Simulation summary

With r2SCAN with the RPA's correction, we obtain for LiRhZn$_2$ [Fm-3m, No. 225] an average E$_f$ of a set of vacancies after RPA correction of 1.18 eV.

Calculations on Pt$_5$SnSi [P4/mmm, No. 123] with r2SCAN with the RPA's correction yield an average E$_f$ of a set of vacancies after RPA correction of 1.08 eV.